| compound | system | method | remark | result |
|---|---|---|---|---|
| SiO₂(101) (α-cristobalite, 4.9 single silanols/nm²) | loss peak (mostly the O-H stretch of weakly hydrogen-bonded OH bonded to Si; the higher in wavenumber of 2 such) in the infrared difference spectrum (after less before, reacting groups only, field normal to the surface, 20 cm-1 line width) of the step O-HfCl3* + N2H4 → O-HfCl2(NHNH2)* + HCl (earlier: HfCl4 binds at O-H and loses Cl as HCl), in-plane cell area of 1.6 nm² | r2SCAN+rVV10 | such values missed their lab check in r2SCAN+rVV10; the product may have lower forms | harmonic wavenumber 3777 cm-1 |
| fully passivated Si(100)-2×1 with one NH₂ on each dimer atom along one side of the row and one H on each along the other | band of the Si-H stretch of SiH bonded to three Si (2 modes per cell) at the reacting site before the step N-H* + MoO2Cl2 → N-MoO2Cl* + HCl, in-plane cell area of 1.2 nm² | GGA-PBEsol | - | harmonic wavenumber (intensity-weighted mean) 2064 cm-1 |